Computed values

With PET-OMat-S (machine-learned potential), we obtain for Sb1 Sc2 Te1(112̄0) [P6₃/mmc, No. 194] (slab thickness = 4.1 Å) a γ_surf of 0.55 J/m2.

With HISS, we obtain for Cl6 Hg1 K2 Mn1(110) [P1̄, No. 2] (slab thickness = 10.8 Å) (remark: not the ground state) a valence band maximum below the vacuum level of 7.75 eV.

With r2SCAN, we obtain for Al1 As3 Ga1 In2 P1 [Cm, No. 8] a direction-averaged hole mass mh (harmonic mean) of 0.175 m₀ and a mixing enthalpy with respect to P3m1 In₃GaPAs₃ and P3m1 Al₃GaPAs₃ of 5.162 meV atom⁻¹.

Calculations on V_{N}× (site 4 of 8) in ordered Sn₀.₅Si₂.₅N₄ [Pm, No. 6] (calculated in a cell of 28 atoms) with r2SCAN yield a total spin magnetic moment of the cell of 1 Bohr magnetons and a maximum atom-resolved spin moment of 0.203 Bohr magnetons.

Calculations on Ag5 Au6 In1 [Immm, No. 71] with PBEsol yield a minimum optical phonon frequency ω_min at the Γ point (imaginary modes negative) of 51.31 1/cm.

Calculations on Zn1 Zr5(110) [P4/mmm, No. 123] (slab thickness = 8.9 Å) with optB88-vdW (remark: doubtful: it includes the strain energy of another functional's geometry) yield a γ_surf of 1.61 J/m2.

Calculations on Au4 Ga2 Y3(010) [C2/m, No. 12] (slab thickness = 4.5 Å) with r2SCAN yield a density of states N(E) averaged over approximately EF ± 0.2 eV of 0.798 states/eV per atom.

With r2SCAN, we obtain for Rh_{Pt} in A15 Nb₃Pt [Pm3̄n, No. 223] (1 out of 8) a lattice constant a of 5.168 angstrom, an average nearest-neighbor distance at the 12-coordinate dopant site of 2.877 angstrom and a ΔV/V (per-atom volumes) of -0.173 %.

With r2SCAN+D3(BJ)-ATM+SOC, we obtain for Al1 As2 Ga3 In2 Sb4 [C222, No. 21] (remark: doubtful: it includes the strain energy of another functional's geometry) a mixing enthalpy with respect to C222 In₃Ga₃As₂Sb₄ and C222 Al₃Ga₃As₂Sb₄ of 7.828 meV atom⁻¹.

Calculations on Se_{Ti} in half-Heusler TiPtGe [F4̄3m, No. 216] (1 out of 8) with HSEsol yield a calculated largest spacing between adjacent energy levels near the Fermi level of 1.365 eV and a calculated gap between the highest occupied and lowest unoccupied levels of 1.365 eV.

Calculations on Te_{Se}× (site 2 of 2) in ordered HgSe₀.₅Te₀.₅ [R3m, No. 160] (32-site supercell, all Δμ = 0 relative to the elemental phases) with HSE06 (remark: doubtful: it includes the strain energy of another functional's geometry) yield an energy of formation of 0.05 eV.

With BLYP, we obtain for Y_{Ca} in Ca2 Pd3 Zn1 [R3̄m, No. 166] (1 out of 8) (remark: doubtful: it includes the strain energy of another functional's geometry) an energy of substitution of 0.04 eV.